At the r2SCAN+rVV10 level, wurtzite AlN with Ga on 16.7% of the cation sites and Gd on 16.7% of the cation sites (stress-free, one quasi-random Al32Ga8Gd8N48 cell, single domain) shows a clamped-ion term e33^(0) of -0.60 C m⁻², an e33^int of 2.09 C m⁻² and a C33 (clamped-ion) of 407 GPa. According to ωB97M-V//ωB97X-D3(BJ), loss of PH3⁺ from gaseous BCl(PH3)⁺ to leave neutral BCl (remark: not checked against measurements) has an E_diss at 0 K of 2.75 eV. At the rev-vdW-DF2//r2SCAN+rVV10 level, MoF6 adsorbed on fluorinated wurtzite ZnO(10-10), with 11.9 F per nm² (coverage 0.75 per nm², reacted: split into MoOF5 (with O from the surface, on Zn) and F (on Zn), 1 Mo-F bond opened) (remark: not checked against measurements; the surface is metastable, as it has a lower form; other products may be lower) shows an adsorption energy of the reacted state relative to the gas-phase molecule (negative if exothermic) of -1.12 eV. According to rev-vdW-DF2, the reaction RuH* + H* → Ru* + H2* on Al-terminated RuAl(100) (remark: this method puts whole depositions too far uphill) has a surface reaction energy ΔE, each adsorbate in its own cell of 0.58 eV. According to rev-vdW-DF2//r2SCAN+rVV10, the reaction Ru(cymene)(chd) → Ru(cymene)* + chd (Ru(cymene)(chd) = (1,3-cyclohexadiene)(p-cymene)ruthenium) on amorphous HfO2 with 6.7 OH per nm² (1.19 nm² cell) (remark: not checked against measurements; one patch of a glass that a learned potential made) has an adsorbed-product state energy with respect to the isolated reactants of 1.64 eV, a net reaction energy with reactants and products at infinite separation of 2.08 eV, a ΔEr for non-interacting reactants going to non-interacting products, with the surface annealed of 1.62 eV and an E_des of the gaseous product of 0.44 eV. According to DD-RSH-CAM, a Bi-on-Ga substitution in wurtzite gallium nitride [P63mc] has an emission linewidth at room temperature for hole capture by the +1 charge state of 0.54 eV. According to PBE0-D3(BJ)//ωB97X-D3(BJ), the gas-phase protolysis TiBr4 + HCl → TiBr3Cl + HBr (remark: the same calculation in ωB97M-V missed its lab check on transition metals' reaction enthalpies) has a ΔHr(T = 298 K) of 1.4 kJ mol⁻¹. According to r2SCAN+rVV10, the reaction O-HfCl3* + H2O → O-HfCl2(OH)* + HCl (co-reactant's ligand exchange; following O-H* + HfCl4 → O-HfCl3* + HCl; the grafted Hf is bonded to one O and one OH of the surface) on α-cristobalite SiO2(101) with 4.9 single silanols per nm² (1.63 nm² cell) has a zero-point energy correction to the activation energy from the adsorbed state of -0.14 eV, a ΔZPE of the transition state relative to the separated reactants of -0.03 eV, a zero-point vibrational energy (ZPVE) correction to the adsorption energy of the reactant before it reacts of 0.11 eV and a difference in zero-point energy between the separated products and the separated reactants (products minus reactants) of -0.08 eV. At the PBEsol + Boltzmann transport with a constant mean free path level, Nb5Ni4P4 [I4/m] (r2SCAN structure) (remark: not checked against measurements) shows a three-axis-averaged transverse orbital Δρ/ρ(0) at Bℓ = 100 T nm (ℓ the mean free path) of 2.7 %, a three-axis-averaged transverse orbital Δρ/ρ(0) at Bℓ = 1000 T nm (ℓ the mean free path) of 66 %, an orbital magnetoresistance with field parallel to current (average of three axes, B times mean free path = 100 T nm) of 1.3 % and an orbital magnetoresistance with field parallel to current (average of three axes, B times mean free path = 1000 T nm) of 25 %. According to HSE06 on r2SCAN+rVV10 geometries, polar orthorhombic (Pca21) HfO2 with Sm on 12.5% of the cation sites and compensating vacancies on 3.12% of the O sites (stress-free, one quasi-random Hf28Sm4O62 cell, uniform polarization reversal with oxygen crossing the cation planes, through Pbcm) (remark: 4f levels left out) has a calculated bandgap energy (at the transition state) of 4.8 eV. At the r2SCAN level, one hydrogen atom introduced into the amorphous Ti35Al15N50 structure (in one cell, at the highest saddle of the easiest endless path, with nearby atoms N 1.28, Ti 1.88, Ti 1.92, Ti 2.02 Å away) (remark: a learned potential made the glass) shows an imaginary vibrational frequency of H in the fixed host (lowest of three modes) of 877 cm⁻¹, a middle of the three H normal-mode frequencies in a rigid host of 1136 cm⁻¹ and a highest of the three H vibrational frequencies with host atoms fixed of 1370 cm⁻¹. At the HSE06 ΔSCF on r2SCAN+rVV10 geometries level, a C atom (in C4F5; bonded to 2 C and F) of reacted hexafluorobutadiene (split into C4F5 (on Si) and F (on Si)) on Si(100)-(2×1):H with H–Si–Si–H dimers (coverage 0.85 per nm²) (remark: not checked against measurements; other products may be lower) shows a core-level C 1s binding-energy shift (relative to C bonded to 2 C and F in gaseous C4F6) of -2.11 eV.